Computed values

Compound, Symmetry, System, Functional, Remark, Result
NbVSb4, Cm, -, r2SCAN meta-GGA, -, electronic density of states near the Fermi level (within about 0.4 eV) 0.306 states/eV per atom
Hf4ZrS9Se, P3m1, "S_Hf× center (site 2 of 4), supercell size: 45 atoms", r²SCAN+D3(BJ), -, average outward movement of the atoms coordinating the defect site -0.015 Å; maximum host-atom displacement 0.261 Å
Pd2Au5Ag, Pbam, -, DFT-LDA, -, electronic density of states near the Fermi level (within about 0.4 eV) 0.359 states/eV per atom
Ge5Te6, C2/m, "(110) surface, 17.5 Å thick layer", DFT-LDA, "doubtful: the cells may differ in a second way, such as a distortion that only some of them made, so their differences needn't come from the stated change", electronic density of states near the Fermi level (within about 0.2 eV) 0.380 states/eV per atom
V9Te5Se3, P1, -, BEEF-vdW, doubtful: it includes the strain energy of another functional's geometry, ΔE_mix vs. P1 V9Se8 and P1 V9Te8 17.00 meV/atom
Ni5Ge, Cmme, "(110) surface, 4.0 Å film", AM05, -, electronic density of states near the Fermi level (within about 0.2 eV) 1.674 states/eV per atom; spin polarization near the Fermi level -59.14 %; maximum site-projected spin moment 0.460 μ_B
Mo2CSi, P-6m2, "(11-20) surface, 5.9 Å film", HSE06 hybrid DFT, -, electronic density of states near the Fermi level (within about 0.2 eV) 0.351 states/eV per atom
Zr3ZnIn2, P4/mmm, "(110) surface, 8.7 Å thick layer", r2SCAN meta-GGA, -, surface energy γ 1.45 J/m²